| compound | space group | method | remark | E_AFM − EFM (RPA) [meV per magnetic atom] |
|---|---|---|---|---|
| MnZrO₃ | R-3 | the RPA on the spins' coupling (on r²SCAN+U's orbitals) | - | -10 |
| In₂VSe₄ | P-3m1 | the RPA on the spins' coupling (on r²SCAN+U's orbitals) | too small to rank the orders | 0.0 |